Calculated properties

| formula | space group | theory | result |
|---|---|---|---|
| InFe2Hf2 | #65 | r2SCAN | magnetization 0.44 T; spin polarisation P(EF) -2 % |
| UTi3S8 | C2/m | r2SCAN+rVV10 | size of the spin moment per uranium atom with spin-orbit interaction included 1.35 Bohr magnetons; net spin moment μS from a spin-orbit calculation 1.88 μB per formula unit |
| LaMg2Pd2Ga2 | R-3m | r2SCAN | modulus of the magnesium nuclear quadrupole coupling e²Qq/h 0.503 MHz; position of the highest-frequency peak in the magnesium NQR spectrum 0.151 MHz; zz component of the Pd electric-field-gradient tensor in its principal axis system 9.90 ×10²¹ V/m²; quadrupole asymmetry parameter for palladium 0.00; modulus of the palladium nuclear quadrupole coupling e²Qq/h 158 MHz; position of the highest-frequency peak in the palladium NQR spectrum 47.4 MHz |
| Ru3Ba2B5 | #5 | r2SCAN | reflectivity for light of wavelength 450 nm 42 %; reflectivity for light of wavelength 550 nm 44 %; reflectivity for light of wavelength 633 nm 42 %; reflectivity for light of wavelength 650 nm 41 % |